DFT results

- Fe2Co2Pd [I4/mmm], (101) surface, 10.9 Å film: optB88-vdW (remark: doubtful: it includes the strain energy of another functional's geometry) specific surface energy 2.39 J m⁻²
- Zr2Ti3CrN6 [#12]: PBEsol+DMFT maximum long-time d-shell magnetic moment in the paramagnetic phase 1.751 Bohr magnetons, largest instantaneous d-shell magnetic moment 2.376 Bohr magnetons
- Hf2TiTe9 [P-1]: rVV10 V/N 29.7 Å^3/atom
- Sc4O [#221], W substituting for Sc (12-fold site), sublattice concentration 1/32: HSE03 electronic density of states near the Fermi level (within about 0.4 eV) 1.162 states/eV per atom